DFT results

Task: estimate the GGA-PBEsol result for chromium at the Σ7 (21-30)[0001] symmetric tilt grain boundary in hcp ruthenium (one segregated atom for every 0.61 nm² of boundary) (remark: the same calculation in r2SCAN missed its lab check).
Answer: segregation energy from a substitutional site in bulk Ru (negative if bound) (most stable site) 0.11 eV